First-principles data

MgHfCo4 in F-43m was studied in r2SCAN, where its volume dependence of the magnetic moment, ∂ln m/∂ln V equals 1.26 and its modulus of hydrostatic compression equals 151 GPa.

MoCr2MnAl2 in P4mm was studied in r2SCAN, where its imaginary dielectric function ε2 (interband only) at 0.5 eV equals 33, its imaginary dielectric function ε2 (interband only) at 0.75 eV equals 29, its imaginary dielectric function ε2 (interband only) at 1 eV equals 21, its imaginary dielectric function ε2 (interband only) at 1.25 eV equals 22, its imaginary dielectric function ε2 (interband only) at 1.5 eV equals 22 and its imaginary dielectric function ε2 (interband only) at 2 eV equals 25.

SrZnSn3 in I4mm was studied in r2SCAN, where its ωp equals 6.12 eV, its RMS Fermi velocity equals 10.7 ×10⁵ m/s, its ρ0λ product equals 15.1 ×10⁻¹⁶ Ω m², its lowest free-carrier plasma energy equals 2.36 eV, its maximum plasma energy ħω_p equals 7.30 eV and its ρ × λ (best axis) equals 10.8 ×10⁻¹⁶ Ω m².

KFeHfS3 in P21/m was studied in HSE06, where its computed smallest direct band-gap energy Eg,dir equals 1.17 eV and its computed band-gap energy (incl. SOC) equals 1.07 eV.

Within r2SCAN+rVV10, ScSnTe3 in P21/m is found to have a density of states at the Fermi energy of 0.36 per eV per atom.

Within r2SCAN, breithauptite (NiSb) in P63/mmc is found to have an unscreened Drude ħω_p of 6.43 eV, a smallest principal Drude plasma energy ħω_p of 6.14 eV, a lowest plasmon excitation energy of 17.32 eV, a localised surface plasmon Q factor (−ε1/ε2) for 633 nm light of 0.41, an absorptance averaged over the solar spectrum in the opaque limit of 37 % and a daylight transmittance of a 10 nm film of 33 %.

Hf2MoAl in P4/mmm was studied in r2SCAN, where its Hf 5d orbital occupancy per atom equals 3.0, its occupied Hf 5d band center relative to the Fermi level equals -1.81 eV, its Mo 4d orbital occupancy per atom equals 5.4, its occupied Mo 4d band center relative to the Fermi level equals -1.42 eV, its Al 3p orbital occupancy per atom equals 2.4 and its occupied Al 3p band center relative to the Fermi level equals -2.39 eV.

Within r2SCAN+rVV10, Na4Cd3Se5 in Pnma is found to have a volume per atom of 24.9 Å^3/atom.

Ca2MgPt4Zn3 in P-4m2 was studied in r2SCAN, where its Ca 3d contribution to N(EF) in states per eV per Ca atom equals 0.26, its Pt 5d contribution to N(EF) in states per eV per Pt atom equals 0.16 and its Zn 3d contribution to N(EF) in states per eV per Zn atom equals 0.009.

Within r2SCAN+rVV10, AuTeBr8 in P-1 is found to have a stiffness coefficient c44 of 8.0 GPa, a stiffness coefficient c55 of 4.5 GPa, a stiffness coefficient c66 of 6.8 GPa, a stiffness coefficient c14 of -1.1 GPa, a stiffness coefficient c15 of -2.1 GPa and a stiffness coefficient c16 of -1.0 GPa.

Sr2SeAt2 in P-3m1 was studied in HSE06, where its computed electronic band gap equals 3.41 eV.

Within r2SCAN shifted to the HSE06 gap, Ca2HfZrO6 in P21/c is found to have a refractive index extrapolated to infinite wavelength of 1.97, an ε∞ of 3.89, a real part of the complex refractive index at 589 nm of 2.01, a double refraction at long wavelengths of 0.016, a birefringence value (Δn) at λ = 589 nm of 0.017 and an Abbe number of 41.

Within r2SCAN+U, FrMnInF6 in Imma is found to have an average partial charge on francium by Bader partitioning of 0.96 e, an average partial charge on manganese by Bader partitioning of 1.66 e, an average partial charge on indium by Bader partitioning of 2.20 e and an average partial charge on fluorine by Bader partitioning of -0.80 e.

Ca5V3O13 in P63/m was studied in r2SCAN, where its volume dependence of the magnetic moment, ∂ln m/∂ln V equals -0.04 and its modulus of hydrostatic compression equals 60.0 GPa.

hexagonal NiSe in P63/mmc was studied in r2SCAN, where its average atomic basin volume of nickel from Bader analysis equals 10.9 Å³ and its average atomic basin volume of selenium from Bader analysis equals 21.4 Å³.

BaSr2Au9 in R-3m was studied in r2SCAN, where its average atomic basin volume of barium from Bader analysis equals 25.0 Å³, its average atomic basin volume of strontium from Bader analysis equals 18.6 Å³ and its average atomic basin volume of gold from Bader analysis equals 23.1 Å³.